Simulation summary

formula; case; functional; remark; lower limit of log10 of the uptake rate on CoSi2(111) over that on SiO2 (150 °C); lower limit of log10 of the uptake rate on CoSi2(111) over that on SiO2 (250 °C); lower limit of log10 of the uptake rate on CoSi2(111) over that on SiO2 (350 °C); upper limit of log10 of the uptake rate on CoSi2(111) over that on SiO2 (150 °C); upper limit of log10 of the uptake rate on CoSi2(111) over that on SiO2 (250 °C); upper limit of log10 of the uptake rate on CoSi2(111) over that on SiO2 (350 °C)
bare CoSi2(111), ending in a Si-Co-Si trilayer versus amorphous SiO2 with 4.1 OH per nm²; initial uptake of HfCl4 with no inhibitor, partial pressure of the precursor: 10 Pa; transition-state theory on optB88-vdW//r2SCAN+rVV10 (no better than guessing on published processes); "r2SCAN+rVV10 missed its lab check on sticking probabilities; first steps on ideal surfaces, not a film's selectivity; one patch of a glass that a learned potential made; the limits are for a further step that takes 1 s or no time; the slab has a lower form; this approach missed its lab check on selectivity; uptake on CoSi2(111) may be too high"; -6.7; -8.7; -9.9; 0.0; 0.0; 0.0